Calculated properties

At the MACE-MPA-0 (machine-learned potential) level, Ni$_{2}$GaBi (Pmn2$_{1}$) (under biaxial strain of +0.8% in the (001) plane) shows a volume per atom of 16.3 Å³ per atom.

According to PBE+D3(BJ), gamma-InSe (R3m) (-1% uniaxial strain along [11-20]) has an E$_{strained}$ − E$_{unstrained}$ of 0.502 meV per atom and a longitudinal stress in uniaxial tension (+) or compression (−) of -0.546 GPa.

At the PBE+D3(BJ) level, PbZrO$_{2}$Br$_{2}$ (P4mm) shows a volume per atom of 20.5 Å³ per atom.

At the GGA-PBE level, HfTi$_{2}$Ni$_{3}$Sn$_{3}$ (Imm2) (uniaxial [001] strain of +1.6%) shows a d$_{max}$ from Ni to its first coordination shell of 2.668 Å and an average lateral strain of -0.389 %.